Relaxed structures from a DFT study of W on Ag's site at the 1/2⟨110⟩ edge dislocation in Ag (Fm-3m)

They can include metastable forms and reference structures, such as a clean host or a free molecule. Learned potentials proposed many of the starting structures, and made any amorphous part.

The defect in the dipole's cell (Ag743W), relaxed in PBEsol with the first 496 atoms held:
744
Lattice="44.7243 0 0 0.0742 28.0606 2.4825 0 0 9.93" pbc="T T T"
Ag 2.851 1.278 0.74
Ag 17.828 1.309 0.727
Ag 5.831 1.37 0.713
Ag 8.823 1.406 0.7
Ag 11.834 1.407 0.698
Ag 14.84 1.382 0.706
Ag 26.768 0.944 0.816
Ag 29.738 0.881 0.825
Ag 32.713 0.858 0.827
Ag 35.686 0.871 0.828
Ag 38.652 0.923 0.821
Ag 41.619 1.02 0.801
Ag 23.794 1.052 0.793
Ag 44.594 1.149 0.772
Ag 20.813 1.187 0.76
Ag 2.205 8.219 0.763
Ag 18.615 8.267 0.823
Ag 4.942 8.344 0.886
Ag 15.89 8.344 0.969
Ag 7.666 8.354 1.034
Ag 10.408 8.318 1.119
Ag 13.159 8.323 1.093
Ag 7.291 3.689 1.427
Ag 10.323 3.689 1.405
Ag 13.361 3.683 1.412
Ag 16.388 3.652 1.448
Ag 22.384 3.413 1.539
Ag 1.283 3.509 1.516
Ag 19.396 3.549 1.497
Ag 4.277 3.631 1.471
Ag 28.304 3.215 1.581
Ag 31.247 3.175 1.585
Ag 34.188 3.17 1.587
Ag 37.128 3.201 1.586
Ag 25.353 3.294 1.567
Ag 40.073 3.27 1.574
Ag 43.03 3.377 1.551
Ag 42.62 10.367 1.566
Ag 0.684 10.513 1.605
Ag 3.462 10.659 1.667
Ag 6.243 10.733 1.748
Ag 17.342 10.686 1.708
Ag 42.49 17.479 1.653
Ag 0.55 17.631 1.697
Ag 3.353 17.748 1.724
Ag 6.171 17.817 1.743
Ag 14.646 17.824 1.748
Ag 17.464 17.769 1.726
Ag 9.02 10.729 1.817
Ag 11.79 10.718 1.832
Ag 14.562 10.723 1.789
Ag 8.997 17.844 1.758
Ag 11.822 17.844 1.761
Ag 8.808 5.973 2.09
Ag 11.844 5.965 2.076
Ag 14.892 5.957 2.115
Ag 17.975 5.896 2.209
Ag 5.738 5.956 2.161
Ag 41.464 5.625 2.344
Ag 44.409 5.737 2.311
Ag 21.005 5.773 2.288
Ag 2.676 5.865 2.253
Ag 38.542 5.545 2.361
Ag 43.964 12.809 2.443
Ag 7.437 27.154 2.445
Ag 10.408 27.176 2.444
Ag 13.383 27.163 2.445
Ag 2.026 12.96 2.481
Ag 4.818 13.067 2.527
Ag 40.976 19.775 2.482
Ag 40.269 26.726 2.541
Ag 25.29 26.754 2.535
Ag 43.249 26.849 2.509
Ag 22.306 26.885 2.501
Ag 1.503 26.981 2.479
Ag 19.326 27.015 2.471
Ag 4.472 27.089 2.455
Ag 16.354 27.112 2.452
Ag 7.614 13.105 2.576
Ag 10.404 13.104 2.605
Ag 13.193 13.098 2.594
Ag 15.985 13.076 2.55
Ag 43.745 19.926 2.555
Ag 1.839 20.052 2.575
Ag 4.688 20.14 2.578
Ag 18.983 20.08 2.573
Ag 7.549 20.188 2.581
Ag 10.413 20.203 2.584
Ag 13.275 20.193 2.583
Ag 16.134 20.155 2.579
Ag 31.277 26.631 2.572
Ag 34.289 26.625 2.573
Ag 37.287 26.649 2.564
Ag 28.276 26.666 2.561
Ag 1.36 1.215 3.238
Ag 4.34 1.331 3.207
Ag 19.32 1.252 3.226
Ag 7.325 1.394 3.187
Ag 10.328 1.41 3.181
Ag 13.339 1.399 3.183
Ag 16.335 1.353 3.197
Ag 39.893 7.911 3.177
Ag 42.737 8.008 3.181
Ag 0.821 8.142 3.21
Ag 28.253 0.907 3.305
Ag 31.225 0.865 3.309
Ag 34.2 0.86 3.31
Ag 37.169 0.891 3.308
Ag 25.282 0.993 3.289
Ag 40.134 0.966 3.295
Ag 22.304 1.118 3.26
Ag 43.105 1.082 3.269
Ag 19.987 8.192 3.252
Ag 3.578 8.291 3.299
Ag 42.539 15.107 3.282
Ag 0.601 15.26 3.319
Ag 17.251 8.322 3.375
Ag 6.304 8.363 3.445
Ag 3.395 15.386 3.351
Ag 17.415 15.407 3.36
Ag 6.198 15.457 3.383
Ag 9.004 15.478 3.409
Ag 11.808 15.476 3.415
Ag 14.612 15.46 3.395
Ag 0.195 22.325 3.434
Ag 3.134 22.431 3.405
Ag 20.63 22.358 3.43
Ag 6.052 22.502 3.391
Ag 8.961 22.537 3.387
Ag 11.866 22.54 3.388
Ag 14.774 22.515 3.392
Ag 17.692 22.455 3.404
Ag 14.527 8.338 3.522
Ag 41.941 22.197 3.485
Ag 9.034 8.334 3.572
Ag 11.785 8.315 3.603
Ag 5.781 3.67 3.93
Ag 8.806 3.692 3.894
Ag 11.843 3.686 3.887
Ag 14.876 3.675 3.91
Ag 23.871 3.349 4.037
Ag 41.549 3.32 4.047
Ag 44.516 3.442 4.017
Ag 20.892 3.481 4.002
Ag 2.778 3.575 3.977
Ag 17.894 3.609 3.955
Ag 41.218 10.309 4.035
Ag 26.83 3.249 4.058
Ag 29.776 3.19 4.066
Ag 32.718 3.168 4.068
Ag 35.658 3.181 4.069
Ag 38.599 3.23 4.064
Ag 44.016 10.436 4.065
Ag 2.073 10.59 4.115
Ag 18.733 10.634 4.151
Ag 4.852 10.708 4.189
Ag 15.952 10.715 4.233
Ag 43.88 17.557 4.16
Ag 1.949 17.695 4.195
Ag 4.76 17.789 4.216
Ag 7.584 17.835 4.234
Ag 10.41 17.846 4.244
Ag 13.234 17.837 4.239
Ag 16.056 17.802 4.22
Ag 22.225 24.591 4.223
Ag 43.327 24.556 4.23
Ag 1.575 24.684 4.197
Ag 19.252 24.716 4.192
Ag 4.529 24.784 4.176
Ag 7.472 24.844 4.168
Ag 16.298 24.805 4.175
Ag 10.412 24.866 4.168
Ag 13.353 24.854 4.169
Ag 7.633 10.738 4.27
Ag 10.406 10.721 4.314
Ag 13.175 10.72 4.3
Ag 37.328 24.352 4.319
Ag 40.337 24.427 4.273
Ag 16.433 5.937 4.64
Ag 7.278 5.972 4.6
Ag 10.327 5.968 4.559
Ag 13.363 5.963 4.571
Ag 19.499 5.839 4.736
Ag 4.199 5.92 4.693
Ag 37.086 5.52 4.848
Ag 40.001 5.581 4.837
Ag 22.495 5.708 4.795
Ag 42.932 5.678 4.812
Ag 1.173 5.801 4.769
Ag 42.57 12.736 4.909
Ag 0.633 12.886 4.944
Ag 2.988 27.04 4.948
Ag 5.954 27.127 4.931
Ag 14.869 27.143 4.93
Ag 17.839 27.069 4.942
Ag 8.922 27.17 4.926
Ag 11.896 27.174 4.927
Ag 3.421 13.022 4.986
Ag 17.383 13.045 5.007
Ag 6.216 13.094 5.035
Ag 42.354 19.851 5.01
Ag 26.782 26.703 5.033
Ag 38.779 26.68 5.037
Ag 23.798 26.817 5.001
Ag 41.759 26.784 5.008
Ag 44.739 26.916 4.976
Ag 20.815 26.952 4.968
Ag 9.01 13.107 5.078
Ag 11.798 13.101 5.087
Ag 14.588 13.092 5.058
Ag 0.425 19.994 5.052
Ag 3.261 20.101 5.06
Ag 17.561 20.123 5.059
Ag 6.118 20.168 5.062
Ag 8.981 20.199 5.065
Ag 11.844 20.201 5.067
Ag 14.705 20.178 5.064
Ag 29.774 26.643 5.051
Ag 32.783 26.625 5.056
Ag 35.791 26.632 5.053
Ag 44.594 1.149 5.736
Ag 20.813 1.187 5.725
Ag 2.851 1.278 5.705
Ag 17.828 1.309 5.692
Ag 5.831 1.37 5.678
Ag 8.823 1.406 5.665
Ag 11.834 1.407 5.663
Ag 14.84 1.382 5.671
Ag 41.318 7.954 5.66
Ag 44.147 8.07 5.673
Ag 2.206 8.219 5.728
Ag 26.768 0.944 5.781
Ag 29.738 0.881 5.79
Ag 32.713 0.858 5.792
Ag 35.686 0.87 5.793
Ag 38.651 0.923 5.786
Ag 41.619 1.02 5.766
Ag 23.794 1.052 5.758
Ag 18.615 8.267 5.788
Ag 43.932 15.184 5.784
Ag 1.997 15.329 5.818
Ag 4.796 15.429 5.849
Ag 4.942 8.344 5.851
Ag 15.89 8.344 5.934
Ag 16.013 15.44 5.86
Ag 7.601 15.472 5.88
Ag 10.407 15.479 5.898
Ag 13.21 15.471 5.89
Ag 43.437 22.262 5.939
Ag 1.668 22.382 5.9
Ag 19.157 22.411 5.897
Ag 4.594 22.471 5.879
Ag 7.507 22.523 5.871
Ag 10.414 22.542 5.87
Ag 13.32 22.531 5.872
Ag 16.231 22.489 5.879
Ag 7.666 8.354 5.999
Ag 40.428 22.137 6.005
Ag 10.408 8.318 6.084
Ag 13.159 8.323 6.058
Ag 4.277 3.631 6.436
Ag 7.291 3.689 6.392
Ag 10.324 3.689 6.37
Ag 13.361 3.683 6.378
Ag 16.388 3.652 6.413
Ag 28.304 3.215 6.546
Ag 25.353 3.294 6.532
Ag 40.073 3.27 6.54
Ag 22.384 3.413 6.504
Ag 43.03 3.377 6.516
Ag 1.283 3.509 6.481
Ag 19.396 3.549 6.462
Ag 42.62 10.367 6.531
Ag 31.247 3.175 6.55
Ag 34.188 3.17 6.552
Ag 37.128 3.201 6.55
Ag 0.684 10.512 6.57
Ag 3.462 10.659 6.632
Ag 42.49 17.479 6.618
Ag 8.942 24.859 6.65
Ag 6.243 10.733 6.713
Ag 17.343 10.687 6.673
Ag 0.55 17.631 6.662
Ag 3.353 17.748 6.689
Ag 6.171 17.817 6.708
Ag 8.997 17.844 6.723
Ag 11.822 17.844 6.725
Ag 14.646 17.824 6.713
Ag 17.464 17.769 6.691
Ag 41.834 24.489 6.733
Ag 0.092 24.622 6.695
Ag 3.054 24.738 6.667
Ag 20.736 24.657 6.689
Ag 6.001 24.819 6.653
Ag 14.825 24.834 6.654
Ag 17.773 24.765 6.664
Ag 11.883 24.864 6.651
Ag 9.02 10.73 6.781
Ag 11.79 10.718 6.797
Ag 14.563 10.723 6.754
Ag 38.835 24.379 6.779
Ag 11.843 5.965 7.041
Ag 5.738 5.956 7.126
Ag 8.807 5.973 7.055
Ag 14.893 5.957 7.08
Ag 2.676 5.865 7.218
Ag 17.974 5.896 7.174
Ag 38.542 5.546 7.326
Ag 41.464 5.625 7.309
Ag 44.409 5.737 7.276
Ag 21.005 5.773 7.252
Ag 43.964 12.809 7.408
Ag 2.026 12.96 7.446
Ag 40.976 19.775 7.447
Ag 1.503 26.981 7.444
Ag 19.326 27.015 7.436
Ag 4.472 27.089 7.42
Ag 16.354 27.112 7.416
Ag 7.437 27.154 7.41
Ag 10.408 27.176 7.409
Ag 13.383 27.163 7.411
Ag 4.818 13.067 7.492
Ag 7.614 13.105 7.541
Ag 15.985 13.076 7.515
Ag 43.745 19.926 7.52
Ag 1.839 20.052 7.54
Ag 4.688 20.14 7.543
Ag 18.983 20.08 7.538
Ag 7.549 20.188 7.546
Ag 10.413 20.203 7.549
Ag 13.275 20.193 7.548
Ag 16.134 20.155 7.544
Ag 31.277 26.631 7.537
Ag 34.289 26.625 7.538
Ag 37.287 26.649 7.529
Ag 28.276 26.666 7.526
Ag 40.269 26.726 7.506
Ag 25.29 26.754 7.5
Ag 43.249 26.849 7.474
Ag 22.306 26.885 7.466
Ag 10.404 13.104 7.57
Ag 13.192 13.098 7.559
Ag 10.327 1.41 8.146
Ag 13.339 1.398 8.148
Ag 39.893 7.911 8.141
Ag 42.737 8.008 8.146
Ag 22.304 1.118 8.225
Ag 43.105 1.082 8.234
Ag 1.36 1.215 8.203
Ag 4.34 1.331 8.172
Ag 19.32 1.252 8.191
Ag 7.325 1.394 8.152
Ag 16.335 1.353 8.162
Ag 0.821 8.142 8.175
Ag 19.987 8.192 8.217
Ag 42.539 15.107 8.247
Ag 28.253 0.907 8.27
Ag 31.225 0.865 8.274
Ag 34.2 0.86 8.275
Ag 37.169 0.891 8.273
Ag 25.282 0.993 8.254
Ag 40.134 0.966 8.26
Ag 3.578 8.291 8.264
Ag 17.251 8.322 8.34
Ag 0.601 15.26 8.284
Ag 3.395 15.386 8.316
Ag 17.414 15.407 8.325
Ag 6.198 15.457 8.348
Ag 6.304 8.363 8.41
Ag 9.004 15.478 8.374
Ag 11.808 15.476 8.38
Ag 14.612 15.46 8.36
Ag 41.941 22.198 8.45
Ag 0.196 22.325 8.399
Ag 3.134 22.43 8.37
Ag 20.63 22.358 8.395
Ag 6.052 22.502 8.356
Ag 8.961 22.537 8.352
Ag 11.866 22.54 8.353
Ag 14.774 22.515 8.357
Ag 17.692 22.455 8.369
Ag 9.034 8.333 8.537
Ag 14.527 8.338 8.487
Ag 11.785 8.315 8.568
Ag 2.778 3.575 8.942
Ag 17.894 3.609 8.92
Ag 5.782 3.67 8.895
Ag 8.805 3.692 8.86
Ag 11.843 3.686 8.852
Ag 14.877 3.675 8.874
Ag 26.83 3.249 9.023
Ag 29.776 3.19 9.031
Ag 32.718 3.168 9.033
Ag 35.658 3.181 9.034
Ag 38.599 3.23 9.029
Ag 23.871 3.349 9.002
Ag 41.55 3.319 9.012
Ag 44.516 3.442 8.982
Ag 20.893 3.481 8.967
Ag 41.218 10.309 9
Ag 44.016 10.436 9.03
Ag 2.073 10.59 9.08
Ag 18.732 10.634 9.116
Ag 43.88 17.557 9.124
Ag 4.529 24.783 9.141
Ag 7.472 24.844 9.133
Ag 16.298 24.805 9.14
Ag 10.413 24.866 9.133
Ag 13.353 24.854 9.134
Ag 4.852 10.708 9.154
Ag 7.633 10.737 9.235
Ag 15.952 10.715 9.198
Ag 1.949 17.695 9.159
Ag 4.761 17.789 9.18
Ag 7.584 17.835 9.198
Ag 10.41 17.847 9.208
Ag 13.234 17.837 9.203
Ag 16.056 17.802 9.184
Ag 40.337 24.427 9.238
Ag 22.225 24.591 9.188
Ag 43.327 24.556 9.195
Ag 1.575 24.684 9.162
Ag 19.252 24.716 9.157
Ag 10.405 10.721 9.279
Ag 13.175 10.721 9.265
Ag 37.328 24.352 9.284
Ag 10.328 5.968 9.524
Ag 13.363 5.963 9.535
Ag 16.434 5.937 9.606
Ag 7.278 5.973 9.566
Ag 1.173 5.801 9.734
Ag 19.5 5.839 9.701
Ag 4.199 5.92 9.658
Ag 37.086 5.52 9.813
Ag 40.001 5.581 9.802
Ag 22.495 5.708 9.76
Ag 42.932 5.678 9.777
Ag 42.57 12.736 9.874
Ag 0.633 12.886 9.909
Ag 44.739 26.916 9.94
Ag 2.988 27.04 9.912
Ag 20.815 26.952 9.932
Ag 5.954 27.127 9.895
Ag 14.869 27.143 9.894
Ag 17.839 27.069 9.906
Ag 8.921 27.17 9.89
Ag 11.896 27.174 9.892
Ag 3.421 13.022 9.951
Ag 17.383 13.045 9.972
Ag 6.216 13.094 10
Ag 9.01 13.106 10.043
Ag 14.588 13.092 10.023
Ag 42.354 19.851 9.974
Ag 0.425 19.994 10.016
Ag 3.261 20.101 10.024
Ag 17.561 20.123 10.023
Ag 6.118 20.168 10.026
Ag 8.981 20.199 10.029
Ag 11.844 20.201 10.031
Ag 14.705 20.178 10.028
Ag 29.774 26.643 10.015
Ag 32.783 26.625 10.02
Ag 35.791 26.632 10.017
Ag 26.782 26.703 9.997
Ag 38.779 26.68 10.001
Ag 23.798 26.817 9.965
Ag 41.759 26.784 9.972
Ag 11.798 13.101 10.052
Ag 41.318 7.954 10.625
Ag 44.147 8.07 10.638
Ag 43.932 15.184 10.748
Ag 1.997 15.329 10.782
Ag 4.796 15.429 10.813
Ag 16.014 15.439 10.824
Ag 7.601 15.472 10.844
Ag 4.595 22.471 10.843
Ag 7.507 22.523 10.835
Ag 10.414 22.542 10.834
Ag 13.32 22.531 10.836
Ag 16.231 22.489 10.843
Ag 10.406 15.479 10.862
Ag 13.21 15.471 10.854
Ag 43.437 22.262 10.903
Ag 1.668 22.382 10.864
Ag 19.158 22.411 10.861
Ag 40.428 22.137 10.969
Ag 3.054 24.739 11.631
Ag 6.002 24.819 11.617
Ag 14.825 24.834 11.618
Ag 17.773 24.765 11.628
Ag 8.943 24.859 11.614
Ag 11.883 24.864 11.615
Ag 38.835 24.379 11.743
Ag 41.834 24.489 11.697
Ag 0.092 24.622 11.659
Ag 20.736 24.657 11.653
Ag 21.37 8.113 0.733
Ag 28.519 10.233 1.526
Ag 31.338 10.204 1.511
Ag 34.165 10.187 1.509
Ag 36.992 10.205 1.525
Ag 39.813 10.261 1.541
Ag 25.702 10.288 1.551
Ag 22.902 10.406 1.587
Ag 20.121 10.562 1.634
Ag 39.711 17.344 1.583
Ag 25.837 17.371 1.588
Ag 23.057 17.514 1.652
Ag 20.27 17.664 1.696
Ag 30.029 19.689 2.21
Ag 32.773 19.713 2.153
Ag 35.519 19.69 2.206
Ag 23.972 5.649 2.331
Ag 32.769 12.55 2.341
Ag 29.96 12.599 2.331
Ag 35.567 12.558 2.35
Ag 38.245 19.673 2.345
Ag 29.819 5.514 2.361
Ag 32.725 5.495 2.365
Ag 35.633 5.502 2.366
Ag 26.907 5.565 2.353
Ag 27.148 12.605 2.388
Ag 38.373 12.588 2.379
Ag 24.356 12.708 2.422
Ag 41.175 12.672 2.411
Ag 27.305 19.691 2.352
Ag 21.566 12.853 2.458
Ag 18.778 12.996 2.5
Ag 24.574 19.806 2.482
Ag 21.804 19.959 2.552
Ag 31.367 14.94 3.136
Ag 34.16 14.929 3.147
Ag 31.306 7.843 3.168
Ag 34.17 7.831 3.169
Ag 25.595 7.931 3.178
Ag 28.448 7.873 3.171
Ag 37.033 7.855 3.175
Ag 22.769 8.043 3.195
Ag 36.951 14.932 3.191
Ag 25.792 15.013 3.236
Ag 28.595 14.953 3.171
Ag 39.748 14.985 3.237
Ag 23.003 15.145 3.289
Ag 20.213 15.297 3.324
Ag 23.609 22.229 3.481
Ag 26.654 22.118 3.567
Ag 38.895 22.091 3.57
Ag 29.736 22.066 3.656
Ag 32.777 22.069 3.682
Ag 35.817 22.059 3.654
Ag 32.771 17.315 3.927
Ag 27.109 10.249 4.021
Ag 29.928 10.213 3.997
Ag 32.751 10.188 3.991
Ag 35.576 10.196 3.998
Ag 38.402 10.229 4.015
Ag 24.302 10.344 4.05
Ag 27.225 17.329 4.034
Ag 30.001 17.318 3.97
Ag 35.543 17.3 3.951
Ag 38.322 17.309 4.024
Ag 21.511 10.483 4.09
Ag 24.443 17.437 4.104
Ag 41.102 17.404 4.103
Ag 21.663 17.594 4.159
Ag 18.868 17.722 4.194
Ag 31.259 24.349 4.345
Ag 34.3 24.344 4.348
Ag 28.232 24.369 4.315
Ag 25.218 24.457 4.269
Ag 34.15 19.708 4.646
Ag 31.399 19.716 4.653
Ag 28.364 5.533 4.84
Ag 31.273 5.499 4.845
Ag 34.178 5.493 4.85
Ag 25.442 5.601 4.828
Ag 28.557 12.589 4.84
Ag 31.359 12.566 4.815
Ag 34.163 12.556 4.825
Ag 36.969 12.568 4.846
Ag 28.664 19.688 4.762
Ag 36.886 19.673 4.754
Ag 39.774 12.623 4.878
Ag 25.755 12.652 4.888
Ag 22.96 12.776 4.923
Ag 25.941 19.737 4.903
Ag 39.609 19.71 4.901
Ag 20.174 12.929 4.962
Ag 23.195 19.885 5.01
Ag 20.398 20.025 5.048
Ag 32.767 14.931 5.632
Ag 35.551 14.927 5.649
Ag 29.877 7.847 5.652
Ag 32.738 7.832 5.651
Ag 35.6 7.842 5.654
Ag 27.02 7.896 5.657
Ag 38.464 7.877 5.658
Ag 24.179 7.984 5.667
Ag 21.371 8.112 5.698
Ag 29.979 14.938 5.651
Ag 38.35 14.95 5.695
Ag 27.186 14.972 5.698
Ag 41.144 15.038 5.744
Ag 24.398 15.072 5.749
Ag 21.607 15.223 5.788
Ag 18.815 15.359 5.825
Ag 22.112 22.297 5.934
Ag 25.126 22.164 6.003
Ag 28.198 22.088 6.098
Ag 37.352 22.067 6.102
Ag 31.257 22.069 6.157
Ag 34.289 22.06 6.157
Ag 31.387 17.308 6.425
Ag 34.156 17.307 6.411
Ag 28.517 10.223 6.489
Ag 31.339 10.196 6.473
Ag 34.164 10.189 6.478
Ag 36.99 10.206 6.488
Ag 25.703 10.289 6.52
Ag 39.812 10.262 6.508
Ag 22.904 10.407 6.549
Ag 28.614 17.307 6.483
Ag 36.932 17.296 6.466
Ag 39.713 17.345 6.548
Ag 20.122 10.562 6.601
Ag 25.833 17.373 6.55
Ag 23.054 17.515 6.617
Ag 20.268 17.664 6.661
Ag 23.72 24.52 6.726
Ag 32.778 24.346 6.833
Ag 35.814 24.34 6.819
Ag 26.722 24.405 6.775
Ag 29.744 24.352 6.82
Ag 32.774 19.717 7.119
Ag 30.029 19.69 7.179
Ag 35.52 19.688 7.172
Ag 29.819 5.511 7.328
Ag 32.724 5.494 7.33
Ag 35.633 5.502 7.33
Ag 26.907 5.563 7.318
Ag 23.972 5.65 7.295
Ag 27.157 12.612 7.348
Ag 29.958 12.562 7.303
Ag 32.759 12.558 7.3
Ag 35.566 12.557 7.315
Ag 38.372 12.588 7.345
Ag 27.303 19.7 7.316
Ag 38.247 19.675 7.31
Ag 24.356 12.707 7.386
Ag 41.174 12.673 7.376
Ag 21.567 12.853 7.425
Ag 24.574 19.803 7.449
Ag 18.779 12.996 7.465
Ag 21.803 19.96 7.517
Ag 31.306 7.842 8.133
Ag 34.171 7.829 8.135
Ag 25.594 7.93 8.144
Ag 28.449 7.872 8.136
Ag 37.033 7.856 8.139
Ag 31.362 14.929 8.139
Ag 34.158 14.928 8.124
Ag 36.95 14.932 8.15
Ag 22.769 8.044 8.16
Ag 28.589 14.944 8.174
Ag 25.79 15.013 8.212
Ag 39.747 14.985 8.203
Ag 23.002 15.145 8.25
Ag 20.214 15.297 8.29
Ag 23.611 22.23 8.445
Ag 26.654 22.12 8.534
Ag 38.896 22.092 8.535
Ag 29.734 22.064 8.619
Ag 32.776 22.068 8.646
Ag 35.816 22.059 8.62
Ag 30 17.279 8.945
Ag 32.778 17.322 8.886
Ag 35.543 17.299 8.915
Ag 29.928 10.213 8.965
Ag 32.749 10.193 8.956
Ag 35.576 10.194 8.964
Ag 38.401 10.229 8.98
Ag 24.302 10.342 9.015
Ag 27.111 10.253 8.987
Ag 27.215 17.338 8.991
Ag 38.323 17.309 8.989
Ag 21.512 10.484 9.055
Ag 24.441 17.438 9.072
Ag 41.103 17.404 9.068
Ag 21.662 17.594 9.124
Ag 18.867 17.723 9.16
Ag 25.217 24.457 9.235
Ag 31.258 24.346 9.312
Ag 34.298 24.342 9.314
Ag 28.233 24.366 9.282
Ag 31.398 19.706 9.616
Ag 34.151 19.712 9.615
Ag 28.666 19.677 9.723
Ag 36.887 19.673 9.716
Ag 28.364 5.535 9.806
Ag 31.273 5.5 9.811
Ag 34.177 5.494 9.815
Ag 25.443 5.601 9.793
Ag 28.566 12.61 9.814
Ag 31.352 12.587 9.79
Ag 34.159 12.556 9.787
Ag 36.966 12.568 9.812
Ag 39.772 12.623 9.843
Ag 25.759 12.652 9.85
Ag 22.964 12.777 9.888
Ag 20.176 12.93 9.926
Ag 25.941 19.743 9.873
Ag 39.61 19.71 9.868
Ag 23.193 19.887 9.972
Ag 20.398 20.025 10.014
Ag 32.736 7.837 10.615
Ag 35.602 7.839 10.619
Ag 27.021 7.9 10.622
Ag 29.877 7.854 10.617
Ag 38.465 7.877 10.623
Ag 24.177 7.982 10.632
W 29.98 14.938 10.617
Ag 32.755 14.931 10.596
Ag 35.562 14.926 10.614
Ag 38.355 14.95 10.661
Ag 27.199 14.971 10.662
Ag 41.149 15.039 10.708
Ag 24.388 15.073 10.713
Ag 21.603 15.224 10.755
Ag 18.811 15.36 10.789
Ag 22.111 22.297 10.898
Ag 25.118 22.17 10.968
Ag 28.201 22.076 11.064
Ag 31.257 22.061 11.122
Ag 34.295 22.065 11.124
Ag 37.354 22.066 11.065
Ag 28.62 17.287 11.436
Ag 31.38 17.287 11.383
Ag 34.153 17.307 11.378
Ag 36.928 17.295 11.43
Ag 26.725 24.399 11.739
Ag 23.717 24.523 11.693
Ag 29.744 24.349 11.784
Ag 32.776 24.343 11.798
Ag 35.818 24.344 11.784
